First-principles data

Compound & Symmetry & Method & Calculated band gap [eV] \\
\hline
lithium manganese oxide LiMnO$_4$ & Cmcm & DFT-HSE06 & 2.76 \\